Q: What does r²SCAN give for an O atom (bonded to 1 In, 1 Ga and 1 Zn; 2.74 Å from the defect) at an O vacancy holding one H (charge +1; as H on metal; the missing O was bonded to 2 In and 2 Zn; nearest metals In at 1.9 Å, In at 2.4 Å, Zn at 2.8 Å, Zn at 2.8 Å and Zn at 3.0 Å) in melt-quenched amorphous InGaZnO4 (quench rate 270 K/ps) (remark: such values missed their lab check; a learned potential made the glass)?
A: The C_Q(¹⁷O) is 6.10 MHz and the asymmetry parameter η of the electric field gradient tensor is 0.40.